Calculated properties

1. β-Si3N4(0001) with a mixed termination of 6.0 OH nm⁻² and 6.0 NH nm⁻², etch step (*N)SiF3 + HF(g) + HF(g) → *NH + HF(g) + SiF4(g) (HF breaking the last Si-N back bond, with a second HF as the proton's relay; once the site has reacted with 2 HF), supercell cross-section 1.50 nm²: HSE06-D3(BJ)//r2SCAN+rVV10 (remark: one edge is a state of the slab's back; the surface is metastable, as it has a lower form) computed energy gap E_g of the thin slab with its surface states prior to the reaction 5.02 eV, E_HOMO − E_vac of the slab before reaction -7.11 eV, vacuum-referenced lowest unoccupied eigenvalue of the slab prior to the step -2.09 eV
2. amorphous SiO2 with 4.1 F per nm², etch step (*O)2SiF2 + HCl(g) → (*O)SiClF2 + *OH (HCl breaking the Si-O back bond), at the Si that starts bonded to F at 1.56, F at 1.58, O at 1.60 and O at 1.61 Å, whose 1.61 Å bond breaks, 1.45 nm² cell: HSE06-D3(BJ)//r2SCAN+rVV10 (remark: one edge is a state of the slab's back; one patch of a glass that a learned potential made; one site of one small amorphous model; the surface is metastable, as it has a lower form) computed energy gap E_g of the thin slab with its surface states prior to the reaction 7.63 eV, E_HOMO − E_vac of the slab before reaction -9.82 eV, vacuum-referenced lowest unoccupied eigenvalue of the slab prior to the step -2.19 eV, computed electronic gap of the thin slab model at the TS geometry, counting surface states 6.65 eV, computed band gap of the thin slab with adsorbed products, including surface states 7.63 eV
3. Si0.5Ge0.5(100)-(2×1), with one F on each dimer atom, etch step (*Ge)(*GeF)(*Si)SiF + F2(g) → (*Ge)(*GeF)SiF2 + *SiF (F2 breaking the Si-Si back bond), at the Si that starts bonded to F at 1.59, Si at 2.35, Ge at 2.39 and Ge at 2.47 Å, whose 2.35 Å bond breaks, 1.22 nm² cell: HSE06-D3(BJ)//r2SCAN+rVV10 (remark: its k-points omit Γ, so the gap may be too wide; one random arrangement of the alloy) computed energy gap E_g of the thin slab with its surface states prior to the reaction 1.82 eV, E_HOMO − E_vac of the slab before reaction -7.38 eV, vacuum-referenced lowest unoccupied eigenvalue of the slab prior to the step -5.55 eV, computed electronic band gap of the thin slab model at the end of the step, including surface states, with any evolved gas removed 2.04 eV, E_HOMO of the reacted slab (E_vac = 0, any gas product removed) -7.43 eV, lowest unoccupied energy level of the slab relative to vacuum after the reaction step and removal of any gaseous product -5.39 eV
4. Si(100)-(2×1), with one NH2 and one H on each dimer, and every NH2 on the same side of the row, etch step (*Si)2(*SiH)Si(NH2) + HF(g) + H2O(g) → (*Si)2SiF(NH2) + *SiH2 + H2O(g) (HF breaking the Si-Si dimer bond, with H2O as the proton's relay), 1.18 nm² cell: HSE06-D3(BJ)//r2SCAN+rVV10 (remark: its k-points omit Γ, so the gap may be too wide) computed energy gap E_g of the thin slab with its surface states prior to the reaction 1.96 eV, E_HOMO − E_vac of the slab before reaction -4.84 eV, vacuum-referenced lowest unoccupied eigenvalue of the slab prior to the step -2.87 eV, computed electronic gap of the thin slab model at the TS geometry, counting surface states 2.01 eV, computed electronic band gap of the thin slab model at the end of the step, including surface states, with any evolved gas removed 2.05 eV, E_HOMO of the reacted slab (E_vac = 0, any gas product removed) -4.84 eV
5. H-Ge(111) surface with each top Ge atom singly terminated, etch step (*Ge)3GeF + HF(g) → (*Ge)2GeF2 + *GeH (HF breaking the Ge-Ge back bond), supercell cross-section 1.25 nm²: HSE06-D3(BJ)//r2SCAN+rVV10 (remark: its k-points omit Γ, so the gap may be too wide) computed energy gap E_g of the thin slab with its surface states prior to the reaction 1.81 eV, E_HOMO − E_vac of the slab before reaction -5.18 eV, vacuum-referenced lowest unoccupied eigenvalue of the slab prior to the step -3.36 eV, computed electronic gap of the thin slab model at the TS geometry, counting surface states 1.77 eV, computed band gap of the thin slab with adsorbed products, including surface states 1.89 eV